First-principles data

1. ordered MgAl0.5In0.5 (P2/m): r2SCAN electronic DOS in a window of about ±0.4 eV centered on the Fermi energy 0.365 states/eV per atom
2. ordered BiSbSe0.5TeS1.5, freestanding sheet: r2SCAN EA 4.9 eV